Calculated properties

| formula | functional | remark | electron barrier [eV] |
|---|---|---|---|
| a-Si0.6Nd0.4O1.8 in contact with 4H-SiC | r2SCAN with hybrid band edges | a learned potential made the glass; this method failed a lab check: barrier for electrons; 4f levels left out | 1.98 |
| amorphous BeCaO2 on GaN | r2SCAN with hybrid band edges | a learned potential made the glass; this method failed a lab check: barrier for electrons | 1.31 |